β-Si3N4 (#176), Al–Si defect pair (Al(Si)–Si(N)), minimum-energy configuration at every charge state
functional: DD-r2SCAN
remark: the pair may not be bound; not checked against measurements
relaxation volume (charge -2, Fermi level at the valence band top): 14.9 Å³
relaxation volume (charge -2, Fermi level at the conduction band bottom): 10.4 Å³
slope of the formation energy with tensile biaxial strain in the (001) plane (charge -2, Fermi level at the valence band top): -258 meV/%
slope of the formation energy with tensile strain under uniaxial stress along [100] (charge -2, Fermi level at the valence band top, minimum over orientations): -182 meV/%
slope of the formation energy with tensile strain under uniaxial stress along [100] (charge -2, Fermi level at the valence band top, maximum over orientations): 37 meV/%

wurtzite GaN (P63mc), As on N's site next to Be on Ga's site, in its lowest form at each charge
functional: hybrid DFT (HSE06)
remark: not checked against measurements
relaxation volume (charge 0): 8.6 Å³
slope of the formation energy with tensile biaxial strain in the (001) plane (charge 0): -140 meV/%
slope of the formation energy with tensile strain under uniaxial stress along [100] (charge 0, minimum over orientations): -58 meV/%
slope of the formation energy with tensile strain under uniaxial stress along [100] (charge 0, maximum over orientations): -42 meV/%

ferroelectric orthorhombic HfO2, Sr–H defect pair (Sr(Hf)–H(i)), minimum-energy configuration at every charge state
functional: hybrid DFT (HSE06)
remark: not checked against measurements
relaxation volume (charge -1, Fermi level at the valence band top): 15.0 Å³
relaxation volume (charge -1, Fermi level at the conduction band bottom): 13.6 Å³
slope of the formation energy with tensile biaxial strain in the (001) plane (charge -1, Fermi level at the valence band top): -270 meV/%
slope of the formation energy with tensile strain under uniaxial stress along [100] (charge -1, Fermi level at the valence band top): -60 meV/%

cubic diamond (C), O-vacancy complex (O(C)–V(C)), minimum-energy configuration at every charge state
functional: hybrid DFT (HSE06)
relaxation volume (charge 0): 0.5 Å³
slope of the formation energy with tensile biaxial strain in the (001) plane (charge 0): -25 meV/%
slope of the formation energy with tensile strain under uniaxial stress along [110] (charge 0, minimum over orientations): -40 meV/%
slope of the formation energy with tensile strain under uniaxial stress along [110] (charge 0, maximum over orientations): 16 meV/%